Computed values

When the (110) surface of stishovite (SiO2) in P42/mnm (9.0 Å film) is calculated with PBE, the surface formation energy is 1.16 J/m^2. In the lab, SiO2 (amorphous) shows a mean surface energy of 0.259 J/m² (296 K, surface enthalpy, dried precipitated silica gel, heat of solution calorimetry).

When the (11-20) ordered Ta0.5Nb0.5C surface in P-6m2, no. 187 (d_slab = 5.5 Å) is calculated with SevenNet-0 (machine-learned potential), the surface formation energy is 2.02 J/m^2.